Simulation summary

ordered ZnTe$_{0.75}$Se$_{0.25}$ (P$\bar{4}$3m, no. 215) by Stillinger-Weber (force field) → K$_{0}$ 64 GPa
GaInN$_{6}$Y$_{4}$ (P2/m, no. 10) by TPSSh → computed direct band gap 1.821 eV